DFT results

CaPtH6 (F-43m) by DFT-HSE06 => calculated least direct gap 4.90 eV
BaPdAl2O5 (C2) by DFT-HSE06 => calculated least direct gap 2.31 eV, density 4.80 g/cm³
BaCrRuH7 (P4_2/mmc) by DFT-HSE06 => calculated least direct gap 0.46 eV
sodium beryllate (C2/m) by DFT-HSE06 => calculated least direct gap 4.32 eV
CrSbS3 (Pnma) by DFT-HSE06 => calculated least direct gap 2.16 eV
K3Na(SeS)(CO3) (P3) by HSEsol => calculated least direct gap 2.92 eV, calculated band gap with spin-orbit coupling 2.84 eV, density 2.36 g/cm³, energy above competing phases 39 meV/atom
La2CuTiO6 (C2/c) by DFT-HSE06 => calculated least direct gap 3.24 eV, density 6.31 g/cm³, energy above competing phases 75 meV/atom
Tl6Se2S (P-3) by HSE06+D3 => calculated least direct gap 1.18 eV, calculated band gap with spin-orbit coupling 0.78 eV, density 9.09 g/cm³, energy above competing phases -3 meV/atom
PtSeO3 (P2_1/m) by r2SCAN+rVV10 => calculated least direct gap 2.17 eV
W4Sb2Se8S3 (R3) by DFT-HSE06 => calculated least direct gap 1.97 eV, calculated band gap with spin-orbit coupling 1.55 eV
ZnGa2GeAs4 (I-42m) by DFT-HSE06 => calculated least direct gap 1.18 eV
Mg2Hf2VN5 (C2/m) by DFT-r2SCAN => calculated least direct gap 0.44 eV, calculated band gap with spin-orbit coupling 0.32 eV
BiCo2GaO5 (Pca2_1) by HSE06+D3 => calculated least direct gap 2.75 eV, density 6.89 g/cm³
Al3Sn2F17 (C2/m) by DFT-HSE06 => calculated least direct gap 6.15 eV
PdTa2O7 (P2_1/c) by r2SCAN+rVV10 => calculated least direct gap 1.49 eV
Co2TaO5 (P-1) by DFT-HSE06 => calculated least direct gap 3.13 eV, density 7.63 g/cm³
RbSc(CO3)2 (C2/c) by DFT-HSE06 => calculated least direct gap 6.01 eV
RaSnF6 (F-43m) by DFT-HSE06 => calculated least direct gap 7.97 eV
K4NaBi11Fe12O38 (I-4m2) by DFT-HSE06 => calculated least direct gap 2.46 eV
Ni3MnFeGaO8 (R3m) by r2SCAN+U => calculated least direct gap 0.90 eV
Na4CdOF4 (I4/mmm) by DFT-HSE06 => calculated least direct gap 3.35 eV, calculated band gap with spin-orbit coupling 1.55 eV
Na2HgO2 (I4/mmm) by DFT-HSE06 => calculated least direct gap 3.04 eV
Fe2VO5 (Cc) by DFT-HSE06 => calculated least direct gap 2.72 eV, density 4.92 g/cm³, energy above competing phases 18 meV/atom
YCrS3 (Pnma) by DFT-HSE06 => calculated least direct gap 1.73 eV
CuCr4VS8 (F-43m) by DFT-HSE06 => calculated least direct gap 1.76 eV
ZnSi2O5 (P6/mmm) by DFT-r2SCAN => calculated least direct gap 3.22 eV
MnAlZrO5 (P21/c) by r2SCAN+U => calculated least direct gap 0.49 eV
CdGaAsO (R3) by r2SCAN+rVV10 => calculated least direct gap 0.74 eV
Co2MnSiO6 (R3) by r2SCAN+U => calculated least direct gap 1.99 eV
Cs4WS5 (P2_1/m) by DFT-HSE06 => calculated least direct gap 1.40 eV, calculated band gap with spin-orbit coupling 1.31 eV
K2LiSb3O9 (P-3) by DFT-HSE06 => calculated least direct gap 4.25 eV
GeV2S7 (P1) by r2SCAN+rVV10 => calculated least direct gap 0.39 eV